GeInF5 (C2/c)
functional: r2SCAN
mean electron effective mass: 0.76 electron masses

Fr5HCl4 (I4/m)
functional: mBEEF
mean electron effective mass: 0.66 electron masses

Ba2CdH6 (P-3m1)
functional: r2SCAN
mean electron effective mass: 0.37 electron masses

Ba3TaN3 (Cmcm)
functional: SG4
mean electron effective mass: 0.37 electron masses

Cs2SeF2Br4 (I4/mmm)
functional: LDA
mean electron effective mass: 0.46 electron masses

Rb2AsF5 (I4mm)
functional: LDA
remark: doubtful
mean electron effective mass: 3.55 electron masses

CaV2PdO8 (P-3)
functional: PBEsol
remark: doubtful
mean electron effective mass: 2.90 electron masses

K5H4Cl (Immm)
functional: HSE06
mean electron effective mass: 0.60 electron masses

CsGaGeSeS3 (P1)
functional: r2SCAN
mean electron effective mass: 0.40 electron masses

TiSiO4 (Pnc2)
functional: r2SCAN
mean electron effective mass: 2.38 electron masses

Li2CuVS3Se (Cm)
functional: r2SCAN
mean electron effective mass: 2.09 electron masses

Ba3Ta2O8 (R-3m)
functional: r²SCAN+D3(BJ)-ATM
mean electron effective mass: 0.44 electron masses